Simulation summary

Crystal	Symmetry	System	Theory	Remark	Result
amorphous Ga-Zn oxide (Ga:Zn = 1:1)	-	Zn atom (bonded to 3 O and 1 H; to 4 O without the defect; 1.73 Å from the defect) at an O vacancy holding one H (charge +1; as H on metal; the missing O was bonded to 2 Ga and 1 Zn; nearest metals Ga at 1.6 Å, Ga at 2.0 Å, Zn at 2.5 Å, Zn at 3.1 Å and Zn at 3.3 Å)	HSE06 on r²SCAN geometries	such values missed their lab check; a learned potential made the glass	quadrupole coupling C_Q of ⁶⁷Zn -21.1 MHz
amorphous In-Ga-O with In:Ga = 1:2	-	Ga atom (bonded to 4 O; 2.91 Å from the defect) at an O vacancy holding one H (charge -1; as H on metal; the missing O was bonded to 3 Ga; nearest metals Ga at 1.9 Å, Ga at 2.2 Å, Ga at 2.5 Å, Ga at 2.5 Å and Ga at 2.9 Å)	HSE06 on r²SCAN geometries	such values missed their lab check; a learned potential made the glass; metals trap two of the electrons, and in HSE06 such forms are almost never as stable as charge +1; includes a lasting rearrangement of the glass	quadrupole coupling C_Q of ⁷¹Ga -20.4 MHz
transition state for the gas-phase ligand-exchange reaction SnCl₂ + SiH(CH₃)₃ → SnHCl + SiCl(CH₃)₃	-	singlet reaction channel	ωB97X-D3(BJ)	-	magnitude of the imaginary frequency 212 cm-1; Sn-Si distance (additional bond between the two reactants) 3.27 Å; Sn-Si Mayer bond order (additional bond between the two reactants) 0.17; total Hirshfeld charge on the first reactant's atoms -0.06 e
Si(100)-(2×1), with one F on each dimer atom	-	N atom (bonded to 2 C and Zr, and to Si of the surface) of intact adsorbed Zr(NMe2)4, coverage 0.85 per nm²	PBEsol ΔSCF on r²SCAN+rVV10 geometries	not checked against measurements; at best metastable, as a reacted form is lower	core-level N 1s binding-energy shift (relative to N bonded to 2 C and Zr in gaseous Zr(NMe2)4) 2.05 eV
the reaction Zn(C2H5)2* → Zn(C2H5)* + C2H5* on Ru(0001) precovered with 3.1 Me-amd per nm²	-	1.59 nm² cell, Me-amd: N,N'-dimethylacetamidinate	harmonic transition-state theory on rev-vdW-DF2	this method missed its lab check on clean surfaces' barriers; may be too fast, as any rise to the separated fragments isn't counted	log10 of the forward rate constant in s⁻¹ (200 °C) 10.7; log10 of the forward rate constant in s⁻¹ (300 °C) 10.9; log10 of the forward rate constant in s⁻¹ (400 °C) 11.0
zirconium-doped rocksalt ZnO, dopant site fraction 4.17%, compensating cation-vacancy site fraction 4.17%	-	fully relaxed, single Zn₄₄Zr₂O₄₈ SQS	LDA	the same calculation in r2SCAN+rVV10 missed its lab check	energy relative to the wurtzite phase 128.8 meV per formula unit
rearranged form of amorphous HfO2 with F, then modified (added HF: 6.7 per nm²)	-	recoil ejection of HfF5 from the surface, kick along the outward normal to the group HfF5 as a whole with ligands that it shared with its neighbours, which has 2 Hf-F and 3 F-Hf bonds to the surface and whose Hf lies 1.62 Å below the highest atom, 1.19 nm² cell at 0 K	HSE06 on r²SCAN geometries	not checked against measurements; a learned potential made the glass	frozen-atom removal energy (to take neutral HfF5 far away with every atom frozen) 12.62 eV
HCl + Al(OH)₂(OAlCl₂(H₂O))(H₂O) = AlCl₃(H₂O) + Al(OH)₃(H₂O) (aqueous, left to right)	-	solutes in molecular (undissociated) form, 1 M in pure water, implicit solvation only	LC-ωPBE-D3(BJ)/SMD//B3LYP-D4	checked against only a few measurements	Gibbs energy of reaction at 25 °C 14.1 kJ/mol
one adsorbed copper atom at a step with a triangular microfacet (B type) on the (0001) surface of rhenium	-	-	r²SCAN+rVV10	-	distance to the nearest Re atom (at the step's foot) 2.50 Å; Bader charge (at the step's foot) -0.05 e; magnitude of its Hirshfeld spin moment (at the step's foot) 0.00 μB
monoclinic arsenic(III) selenide (As₂Se₃)	C2/m	As-site Pd, at the 4i position with 3 Se nearest neighbours at 2.47 Å on average	r²SCAN+rVV10	-	distance from the Pd atom to its nearest neighbour, Se (charge +1) 2.47 Å; displacement of the Pd atom from the lattice site (charge +1) 0.52 Å; distance from the Pd atom to its nearest neighbour, Se (charge -1) 2.51 Å; displacement of the Pd atom from the lattice site (charge -1) 0.60 Å; distance from the Pd atom to its nearest neighbour, Se (charge -2) 2.45 Å; displacement of the Pd atom from the lattice site (charge -2) 1.03 Å
cubic indium monophosphide (InP)	F4̄3m	Fe_In substitutional defect at a 30° Shockley partial with P core, Burgers vector 1/6⟨112⟩, line along ⟨110⟩, glide plane (111), core structure: glide set, with its core atoms paired along the line, one defect per 16.7 Å of line	r2SCAN	-	distance from Fe to its nearest atom (in the bulk, charge -1) 2.38 Å; Löwdin charge of Fe (in the bulk, charge -1) 0.98 e; Hirshfeld moment of Fe (in the bulk, charge -1) 3.34 μB
the reaction MoOCl* → MoO* + Cl* on Si-terminated Mo3Si(110) precovered with 14.8 Si per nm²	-	1.35 nm² cell	harmonic transition-state theory on RPBE//rev-vdW-DF2	an adsorbed state may be short-lived; the layer has a lower arrangement that the search missed; the surface itself rearranges	log10 of the forward rate constant in s⁻¹ (200 °C) 8.0; log10 of the forward rate constant in s⁻¹ (300 °C) 8.7; log10 of the forward rate constant in s⁻¹ (400 °C) 9.3
6-atom Ag cluster on the bare RuO₂(110) surface	-	most stable configuration found, no reaction with the surface	RPBE	the same calculation in r2SCAN+rVV10 missed its lab check; the slab's magnetism may be an artefact	binding energy per atom against isolated adatoms (positive if bound) 0.59 eV; energy to detach one atom as an isolated adatom 0.63 eV; energy per atom relative to the bulk metal 0.42 eV; binding energy per atom against free atoms (positive if bound) 1.60 eV; energy to split into adsorbed clusters of 4 and 2 atoms 0.65 eV; energy to split into adsorbed clusters of 3 and 3 atoms 0.22 eV
Si dangling bond back-bonded to three C atoms near the SiO₂/4H-SiC(112̄0) interface	-	0.8 Å into the 4H-SiC from interface 1, total charge 0, reaction: Si-H + H2O → Si-OH + H2	r²SCAN + transition-state theory with a kT/h prefactor	one path at one site in one model; more than one step, with one saddle converged; the reactants have a lower arrangement; not checked against measurements	log10 of the zero-point-corrected forward rate per second (at 125 °C) -5.5; log10 of the zero-point-corrected forward rate per second (at 400 °C) 2.2
elementary step Al(CH₃)₂Cl* → Al(CH₃)Cl* + CH₃* over the Al/Sc termination of Al₃Sc(111) after deposition of 16.4 Al atoms per nm²	-	1.16 nm² surface supercell	harmonic transition-state theory on optB88-vdW//rev-vdW-DF2	the same calculation in rev-vdW-DF2 missed its lab check on clean surfaces' barriers; the saddle has no imaginary mode on a rigid slab; the surface itself rearranges; may be too fast, as any rise to the separated fragments isn't counted	log10 of the reaction probability per collision from the gas (300 °C) 0.0
bare, unpassivated (100) TiN	-	C atom (bonded to 3 H and C) of intact adsorbed Si(nPr)(OMe)3, adsorbate coverage of 0.56 per nm²	RPBE ΔSCF on r²SCAN+rVV10 geometries	its lab check passed, but had no case like this; the hole is probably overscreened in this small cell	core-level C 1s binding energy (from the Fermi level, calibrated to one measured line) 286.14 eV
NbN	Fm-3m	in compression along [110], other stresses relaxed	RPBE	not checked against measurements; in r2SCAN the structure is unstable, or nearly so, even before it's strained; earlier instabilities weren't tested	ideal compressive strength (first peak of the true stress) 15.3 GPa; engineering compressive strain at the peak stress 6.5 %
cubic zirconium(IV) carbide (ZrC)	Fm3̄m	Si diffusion by exchange with a vacancy, substituting for C, as a complex with a vacant C site	r2SCAN	not checked against measurements	solute-vacancy binding energy (positive if they attract) 0.13 eV
Si–Si bond oxidation by ClO⁻ in water at a SiHF-Si edge site of the H-capped Si10 cage cluster modeling Si(100)	-	stepwise oxidative pathway, 1 M etchant, 3 added explicit waters	LC-ωPBE-D3(BJ)/SMD//B3LYP-D4	this method missed its lab check; the change with temperature is unreliable; only the oxidant's O transfer was searched, and its Cl transfer may be much faster	log10 of the Eyring rate per bond in s⁻¹ (80 °C, 1 mol/L of etchant) 4.3
gas-phase ligand exchange Rh(EtCp)(CO)2 + Al(CH3)3 → Rh(CH3)(CO)2 + Al(EtCp)(CH3)2	-	-	transition-state theory with Eckart tunneling on r²SCAN-D4//ωB97X-D3(BJ)	not checked against measurements; one step's saddle wasn't found in DFT	log10 of the rate constant in cm³ molecule⁻¹ s⁻¹ (100 °C, high-pressure limit) -30.1; log10 of the rate constant in cm³ molecule⁻¹ s⁻¹ (200 °C, high-pressure limit) -25.6; log10 of the rate constant in cm³ molecule⁻¹ s⁻¹ (300 °C, high-pressure limit) -23.4; log10 of the rate constant in cm³ molecule⁻¹ s⁻¹ (400 °C, high-pressure limit) -22.2
initially bare Ge(100), with buckled dimers (p(2×2)), then modified (added F: 6.3 per nm²)	-	recoil ejection of F from the surface, kick along the outward normal to the F atom, which has 1 F-Ge bond to the surface and is outermost, 1.28 nm² cell at 0 K	r2SCAN	-	length of its F-Ge bond to the surface (before the kick) 1.76 Å; Bader charge of the kicked F (before the kick) -0.65 e
clean Ta(110) single-crystal surface	-	ordered monolayer of the carboxylic acid C19H38O2 (R-COOH → RCOO* + ½ H2, R = octadecyl), grafting density 5.21 molecules/nm², 2 per simulation cell	rev-vdW-DF2	this kind of calculation missed its lab check; such changes were mostly too negative; a carboxylate has bent over, and binds through its carbon too	change in work function on coating -1.37 eV
tetragonal titanium(IV) oxide (TiO₂)	P4₂/mnm	rutile-type structure, uniaxial tension along [001], other stresses relaxed	r2SCAN	past the first instability in r2SCAN	volume change (at 30% tensile strain) 12.0 %; volume change (at 32.5% tensile strain) 13.5 %; volume change (at 35% tensile strain) 15.1 %; volume change (at 37.5% tensile strain) 16.7 %; volume change (at 40% tensile strain) 18.4 %; volume change (at 42.5% tensile strain) 20.2 %
magnesium aluminium oxide spinel	-	interstitial Au atom	HSE06	a lower state may be missing; spin-orbit coupling matters here, and is left out; less sure for a partly filled d or f shell; the carriers may be the host's own; a charge may not be stable; the host's gap may be too narrow; this method missed its lab check	transition level above valence band (+4/+3) 0.61 eV; transition level below conduction band (+4/+3) 6.58 eV
dissociation of adsorbed SiH₂I₂ into adsorbed SiH₂I and I on the Si-terminated C54-TiSi₂(111) surface precovered with 4.4 CH₃CH(CH₃)O/nm²	-	1.36 nm² surface supercell	harmonic transition-state theory on optB88-vdW//rev-vdW-DF2	the same calculation in rev-vdW-DF2 missed its lab check on clean surfaces' barriers; the layer has a lower arrangement that the search missed; the surface itself rearranges; counts from the reactant's rearranged layer; the top may be too high, as its layer is in a higher form than the reactant's; the search may have missed a lower arrangement of the layer; getting through the layer probably has a higher barrier; no saddle, and the path may rise further	log10 of the reaction probability per collision from the gas (300 °C, if the layer doesn't block it) -11.7
HfZrO4	Pc	Al on Zr's site next to Ti on Hf's site, polar orthorhombic phase, Hf and Zr in alternate (001) planes, charge 0, spin 1/2, about C1 symmetry, nucleus: Zr with 7 O at 2.03 to 2.30 Å, 3.69 Å from the atom with the most spin	PBEsol on HSE06 geometries	a lower, rearranged state exists; the isotropic part is numerically unsure by about 3 MHz; the isotropic part lacks core polarization	isotropic ⁹¹Zr hyperfine coupling a 3.43 MHz
Sc adatom on free-standing O-doped 1H-WSe₂ monolayer (one upper-face Se replaced by O)	-	-	RPBE on r²SCAN+rVV10 geometries	not checked against measurements	barrier to pass through the sheet from where it lands (from above) 3.13 eV; barrier to pass through the sheet from where it lands (from below) 1.83 eV
aqueous [Hg(C2HO4)(H2O)5]⁺	-	octahedral, singlet, ligand bound by 1 carboxyl O, protonated at carboxyl O; ligand, in any protonation state: oxalate	B3LYP-D4/C-PCM with no outer waters	-	bond length from Hg to the ligand's carboxyl O 2.321 Å; shortest bond length from Hg to water 2.403 Å; longest bond length from Hg to water 2.460 Å
amorphous Ga-Zn oxide (Ga:Zn = 5:1)	-	O atom (bonded to 1 Ga and 2 Zn; to 2 Ga and 1 Zn without the defect; 3.86 Å from the defect) at an O vacancy (charge 0; the missing O was bonded to 2 Ga and 1 Zn; nearest metals Ga at 1.6 Å, Ga at 1.7 Å, Zn at 2.6 Å, Ga at 3.0 Å and Ga at 3.3 Å)	r2SCAN	not checked against measurements; a learned potential made the glass; with the core hole its sign may differ	initial-state O 1s binding-energy shift (relative to its element's mean in the defect-free film) -0.27 eV; initial-state O 1s binding-energy shift (relative to the same atom without the defect) -0.32 eV
amorphous In-Zn-O with In:Zn = 2:1	-	O atom (bonded to 4 In; 2.75 Å from the defect) at interstitial H (charge -1; as H on metal; nearest metals In at 1.9 Å, In at 2.0 Å, In at 2.2 Å, In at 3.0 Å and Zn at 3.3 Å)	r2SCAN	such values missed their lab check; a learned potential made the glass; usually not the lowest form at this charge; includes a lasting rearrangement of the glass	quadrupole coupling C_Q of ¹⁷O 1.84 MHz; field-gradient asymmetry η 0.38
rhombohedral barium titanium oxide	-	interstitial W atom	r²SCAN with HSE06 band edges	a lower state may be missing; an unsure finite-size correction; the guest may have taken a host atom's site	zero phonon line (hole capture at charge +5) 2.13 eV; relaxation energy (hole capture at charge +5) 0.60 eV; emission width at 300 K (hole capture at charge +5) 0.52 eV
amorphous In-Ga-O with In:Ga = 1:5	-	O atom (bonded to 3 Ga; 3.08 Å from the defect) at an O vacancy holding two H (charge 0; as two H on metals; the missing O was bonded to 3 Ga; nearest metals Ga at 1.9 Å, Ga at 1.9 Å, Ga at 2.1 Å, Ga at 3.1 Å and Ga at 3.6 Å)	HSE06 on r²SCAN geometries	such values missed their lab check; a learned potential made the glass	quadrupole coupling C_Q of ¹⁷O 3.13 MHz